1. MgNi4Zn in F-43m, Ag substituting for Zn, 1 in 4: PET-OMat-S (machine-learned potential) substitution energy 0.39 eV
2. CdHgZn2Te4 in Cm: DFT (r2SCAN) hole effective mass mh* harmonically averaged over directions 0.203 m₀
3. LaGa2Al4 in Cmmm, (100) surface, 6.3 Å film: TM WF 3.94 eV
4. Al2ZrO5 in Cmcm: DFT (r2SCAN) hole effective mass mh* harmonically averaged over directions 1.183 m₀
5. Sn5Te7 in P-3m1, bromine-for-tellurium substitution (site 1 of 4), 1 in 21: r²SCAN+rVV10 substitution energy -0.93 eV
6. PtNi2Sn4 (0001) surface in R-3m, 8.9 Å film: DFT (r2SCAN) calculated band gap Eg 0.00 eV
7. La4CuZn in P4/mmm, neutral La-on-Cu antisite, 24-atom cell: hybrid DFT (HSE06) DOS near EF (about ±0.4 eV) 0.907 states/eV per atom
8. MgLaIr2Ge2 (10-10) surface in P-3m1, 3.7 Å film: DFT (PBEsol) γ_surf 1.50 J m-2
9. Sn2Si4C5Ge in P2, neutral germanium antisite on the tin site, 24-atom cell: hybrid DFT (HSE06) calculated widest DOS gap near the Fermi level EF 0.919 eV, calculated HOMO-LUMO energy gap ΔEHL 0.919 eV
10. VIr2 in I41/amd: PET-OMat-S (machine-learned potential) elastic stiffness constant C44 150.9 GPa, isotropic Poisson ratio (VRH) 0.283, longitudinal wave speed cL in a polycrystal 5.339 km/s, transverse sound velocity vt of the polycrystalline aggregate 2.938 km/s, Debye temperature from elastic wave velocities 403.6 K
11. Zr2NiCu (001) surface in P21/m, 5.9 Å film: vdW-DF3-opt1 DOS near EF (about ±0.2 eV) 1.159 states/eV per atom
12. Ti6RuSi11 in P1, far pair: MS-PBEl (remark: doubtful: it includes the strain energy of another functional's geometry) E(pair) − E(isolated defects) -0.250 eV